Task: estimate the r²SCAN ΔSCF result for a Ga atom (neighbours O at 1.80, 1.83, 1.87 and 1.87 Å; nearest metal Zn at 2.84 Å) in low-density amorphous InGaZnO4 (5.24 g/cm³) (quenched, defect-free, sample ID 3) (remark: not checked against measurements; a learned potential made the glass).
Answer: core-electron binding energy shift ΔCEBE of Ga 2p from the Ga mean in the defect-free film -0.10 eV